{"formula": "Ti2Sn2Te3SSe4", "case": "atomically thin sheet", "xc": "PBEsol", "remark": "doubtful: the cells may differ in a second way, such as a distortion that only some of them made, so their differences needn't come from the stated change", "WF [eV]": 5.19}
{"formula": "(001) WIrO4 surface", "sg": "P2_1/c, #14", "case": "film 5.2 angstroms in thickness", "xc": "PBEsol", "WF [eV]": 5.97}
{"formula": "(010) TaNbAl6 surface", "sg": "C2/m, #12", "case": "film 5.7 angstroms in thickness", "xc": "PBEsol", "WF [eV]": 4.45}
{"formula": "AgCuF4", "sg": "P21/c", "case": "(001) surface, 11.4 Å film", "xc": "PBE", "WF [eV]": 6.93}
{"formula": "(100) HfTiSi2 surface", "sg": "Pmn2_1, #31", "case": "film 7.4 angstroms in thickness", "xc": "PW91", "WF [eV]": 3.80}
{"formula": "(100) TiNbO4 surface", "sg": "I-4m2, #119", "case": "film 7.8 angstroms in thickness", "xc": "PBE+U", "WF [eV]": 3.69}
{"formula": "(11-20) L11 PtCu surface", "sg": "R-3m, #166", "case": "film 9.6 angstroms in thickness", "xc": "PBEsol", "WF [eV]": 4.93}
{"formula": "MgZnO2", "case": "(110) film, about 8 Å thick ({100} on the underlying cubic axes), with Hg for the outermost Zn", "xc": "PBE+D3", "WF [eV]": 3.84}